First-principles data

Q: What does r²SCAN give for Sc₄Nd₃CaTe₈ (R3m, #160)?
A: The red-green coordinate a* minus yellow-blue coordinate b* is 16.

Task: estimate the r²SCAN result for Al₃Ga₄ZnCu₄ (P-43m, #215).
Answer: red-green coordinate a* minus yellow-blue coordinate b* 25

Q: What does r²SCAN give for rutile CrO2 (P42/mnm)?
A: The red-green coordinate a* minus yellow-blue coordinate b* is 10.

Task: estimate the r²SCAN result for ZnLaO (R-3m, #166).
Answer: red-green coordinate a* minus yellow-blue coordinate b* -3.0